Pt$_{2}$Ge in P31m, #157, Sb dopant on a Pt site (10-fold site), 1 in 18 by DFT (PBEsol) => ΔE$_{sub}$ 1.16 eV
FeIr$_{6}$Pt in P4/mmm, #123, neutral vacant Pt site, 32-atom cell by HSE06 hybrid DFT => electronic density of states near the Fermi level (within about 0.4 eV) 0.740 states/eV per atom, largest atomic spin magnetic moment 3.684 μ_B